Within DFT-PBEsol, TiGeSi2O8 in #5 (remark: doubtful: the cell and its end members may not have kept one structure) is found to have a mixing enthalpy with respect to C2221 GeSiO4 and C2221 TiSiO4 of 13.04 meV atom⁻¹.